DFT results

With DFT-PBE, we obtain for Ba2SnPbO6 (space group I4/m) a ΔEf of -1.87 eV/atom. With r2SCAN+SOC, we obtain for a (11-20) slab of TaNbN2 (space group P-6m2) (7.4 Å thick) a density of states within about 0.2 eV of the Fermi energy of 0.355 states/eV per atom. Calculations on As substituting for S (site 1 of 2) in Zn3S2Se (space group P2_1) (substituted fraction x = 1/8) with DFT-PBEsol yield a calculated largest energy gap near the Fermi level of 1.147 eV and a calculated E_gap (HOMO-LUMO) of 0.000 eV. Calculations on the (11-20) surface of In2GaSb3 (space group P3m1) (4.5 Å film) with PET-OMat-S (machine-learned potential) yield a surface energy σ of 0.31 J m⁻². With DFT-PBEsol, we obtain for In substituting for Al (4-fold site) in sillimanite (Al2SiO5) (substituted fraction x = 1/8) a cell parameter a of 7.703 Å, a unit cell dimension b of 5.855 Å, a c-axis lattice parameter of 7.620 Å, an average distance from the impurity site to the 4 nearest atoms of 1.993 Å and a relative change in volume per atom of 2.612 %. Calculations on the (110) surface of K3GaP2 (space group C2/c) (14.6 Å film) with HSE06@PBE yield a calculated minimum vertical band gap of 1.841 eV. Calculations on a (10-10) slab of HfZrC2 (space group R-3m) (5.7 Å thick) with DFT-PBEsol yield a density of states within about 0.2 eV of the Fermi energy of 0.628 states/eV per atom. With DFT-r2SCAN, we obtain for Nb3Sb (space group P4_2/mmc) (ε_biaxial = -2.4%, strain plane (001)) a density of states within about 0.4 eV of the Fermi energy of 0.494 states/eV per atom. Calculations on a neutral vacancy on the Si sublattice (site 7 of 9) in GeSi3 (space group P3m1) (simulation box of 48 atoms) with r2SCAN+rVV10 (remark: doubtful) yield a total spin magnetic moment of the cell of 0.219 Bohr magnetons and a largest local magnetic moment (spin contribution) of 0.023 Bohr magnetons. With DFT-PBE, we obtain for a (100) slab of Cd5S3Te2 (space group I-4m2) (4.4 Å thick) a valence band maximum below the vacuum level of 5.25 eV. Calculations on IrPt3Ge2Si2 (space group Pm) with DFT-r2SCAN yield a density of states within about 0.4 eV of the Fermi energy of 0.244 states/eV per atom. Calculations on P substituting for Se (site 2 of 3) in Hf2ZrSe6 (space group P-3m1) (16.7% P-doped) with r2SCANh (remark: doubtful: the moment doesn't fit the electron count, so bands are partly filled on this k-mesh) yield a calculated E_gap (HOMO-LUMO) of 0.000 eV, a total spin magnetic moment of the cell of 0.625 Bohr magnetons and a largest local magnetic moment (spin contribution) of 0.199 Bohr magnetons. With DFT-PBE, we obtain for a (110) slab of MgCdZn2O4 (space group Amm2) (7.7 Å thick) a valence band maximum below the vacuum level of 5.29 eV. Calculations on a neutral C interstitial in TiNbAlC (space group P-3m1) (32-atom cell, from the pure elements) with LAK (remark: doubtful: it includes the strain energy of another functional's geometry) yield an energy of formation of 1.83 eV. With DFT (LDA), we obtain for NbSe2 (space group P6_3/mmc) a density of states within about 0.2 eV of the Fermi energy of 0.927 states/eV per atom. Calculations on TiSTe (space group P3m1) with rVV10 (remark: doubtful) yield a density of states within about 0.2 eV of the Fermi energy of 0.396 states/eV per atom. Calculations on Au substituting for Ni in ThNi2 (space group Fd-3m) (substituted fraction x = 1/16) with DFT-PBEsol yield a density of states within about 0.4 eV of the Fermi energy of 1.043 states/eV per atom. Calculations on a two-dimensional structure of NbWS2Se2 (space group Cm) (2 monolayers) with PBE+D3(BJ) yield a density of states within about 0.2 eV of the Fermi energy of 0.538 states/eV per atom. With DFT-PBEsol, we obtain for a film, in (110) orientation, of ScAg (roughly 7 Å in thickness, outermost Sc sites occupied by Lu) a density of states within about 0.2 eV of the Fermi energy of 0.925 states/eV per atom. Calculations on a (001) slab of rock-salt MgS (space group Fm-3m) (15.7 Å thick) with DFT-PBEsol yield a calculated band-gap energy of 2.73 eV. Calculations on a (11-20) slab of MoP (space group P-6m2) (4.8 Å thick) with DFT-PBEsol yield a WF of 4.76 eV. With DFT-PBEsol, we obtain for Cd3ZnTe4 (space group Cm) a volume per atom of 32.3 A^3/atom. Calculations on a two-dimensional structure of Bi2Te2Se (space group R-3m) (2 monolayers) with PBE+D3(BJ) yield a valence band maximum below the vacuum level of 5.07 eV. With HSE06@PBE, we obtain for a (11-20) film of CdZnO2 (about 8 Å thick (on the ordered crystal's own axes), with Mg for the outermost Cd) a calculated minimum vertical band gap of 2.662 eV. Calculations on MgZnH4Se2O10 (space group P-1) with DFT-PBE yield a conduction-band effective mass of 0.52 m_e. Calculations on Zr2SnPtS8 (space group C2/m) with PBE+D3(BJ) yield a harmonic mean of the directional hole effective masses of 0.514 m_e. With DFT-PBE, we obtain for a (001) slab of Ta2NbGe6 (space group C222) (20.4 Å thick) a mean nearest-neighbour (NN) spacing of 2.640 Å, an extent of the slab's atomic coordinates along the surface normal of 18.63 Å and a shortest interatomic contact of 2.566 Å. Calculations on a neutral vacancy on the O sublattice in alpha-Ga2O3 (Ga-rich environment, 40 atoms per supercell) with PET-OMat-S (machine-learned potential) yield an energy of formation of 1.57 eV. With PET-MAD-S 1.6+D3(BJ) (machine-learned potential), we obtain for a neutral vacancy on the Y sublattice (next to 6 Te) in YTeF (space group R-3m) (24-atom host supercell, chemical potentials taken from the elemental phases) an energy of formation of 6.25 eV. Calculations on Pb substituting for Ga (next to 2 N) in Ga4NAs2Sb (space group Pmm2) (substituted fraction x = 1/16) with DFT-PBEsol yield a density of states within about 0.4 eV of the Fermi energy of 0.085 states/eV per atom. Calculations on Ga4Al4N4AsP3 (space group R3m) with MACE-MPA-0 (machine-learned potential) yield an isotropic shear modulus μ (Hill approximation) of 39.76 GPa, a Young's modulus E in the Hill approximation of 103.9 GPa, an elastic constant C11 of 139.5 GPa, an elastic constant C12 of 62.42 GPa, an elastic constant C13 of 52.99 GPa and an elastic constant C33 of 194.7 GPa. Calculations on a (11-20) slab of WC-type NbN (4.4 Å thick) with DFT-PBE (remark: doubtful: it includes the strain energy of another functional's geometry) yield a surface energy σ of 2.91 J m⁻².